Computed values

Task: estimate the transition-state theory on optB88-vdW//r²SCAN+rVV10 result for tricarbonyl(trimethylenemethane)ruthenium adsorbed on a full inhibitor layer of aniline (bound by aniline + OH* → C6H6N* + H2O; 3.6 per nm²), less one molecule per cell, on wz-CoO(0001) with 5.7 bridging OH nm⁻², as a model of the native oxide on cobalt (simulation cell cross-section 1.40 nm²) (remark: not checked against measurements; this method nearly closes the oxide's gap; with estimated vibrations).
Answer: activation energy of non-dissociative desorption at 250 °C (Arrhenius) 0.69 eV, decadic logarithm of the molecular desorption rate constant in s⁻¹ at 150 °C 9.3, decadic logarithm of the molecular desorption rate constant in s⁻¹ at 250 °C 10.9 and decadic logarithm of the molecular desorption rate constant in s⁻¹ at 350 °C 12.0

Q: What does transition-state theory on optB88-vdW//r²SCAN+rVV10 give for bis(ethylcyclopentadienyl)ruthenium adsorbed on a full inhibitor layer of (dimethylamino)trimethylsilane (bound by SiMe3(NMe2) → SiC3H9* + C2H6N*; 1.1 per nm²), less one molecule per cell, on Ru(0001), with a quarter layer of O in hcp hollows (2×2) (1.76 nm² cell) (remark: not checked against measurements; with estimated vibrations)?
A: The activation energy of non-dissociative desorption at 250 °C (Arrhenius) is 1.53 eV, the decadic logarithm of the molecular desorption rate constant in s⁻¹ at 150 °C is -1.0, the decadic logarithm of the molecular desorption rate constant in s⁻¹ at 250 °C is 2.5 and the decadic logarithm of the molecular desorption rate constant in s⁻¹ at 350 °C is 4.9.

Q: What does transition-state theory on HSE06-D3(BJ)//r²SCAN+rVV10 give for GaCl3 adsorbed on amorphous HfO<sub>2</sub> surface bearing 6.7 OH groups per nm² (simulation cell cross-section 1.19 nm²) (remark: not checked against measurements; includes a surface proton's move; one patch of a glass that a learned potential made)?
A: The activation energy of non-dissociative desorption at 250 °C (Arrhenius) is 2.44 eV, the decadic logarithm of the molecular desorption rate constant in s⁻¹ at 150 °C is -11.8, the decadic logarithm of the molecular desorption rate constant in s⁻¹ at 250 °C is -6.2, the decadic logarithm of the molecular desorption rate constant in s⁻¹ at 350 °C is -2.5 and the decadic logarithm of the molecular desorption rate constant in s⁻¹ at 450 °C is 0.3.

Q: What does transition-state theory on rev-vdW-DF2//r²SCAN+rVV10 give for HfCl4 adsorbed on a full inhibitor layer of benzenethiol (bound by PhSH → C6H5S* + ½ H2; 2.0 per nm²), less one molecule per cell, on W(110) (clean surface) (simulation cell cross-section 1.48 nm²) (remark: not checked against measurements; with estimated vibrations)?
A: The activation energy of non-dissociative desorption at 250 °C (Arrhenius) is 2.78 eV, the decadic logarithm of the molecular desorption rate constant in s⁻¹ at 150 °C is -14.9, the decadic logarithm of the molecular desorption rate constant in s⁻¹ at 250 °C is -8.5 and the decadic logarithm of the molecular desorption rate constant in s⁻¹ at 350 °C is -4.2.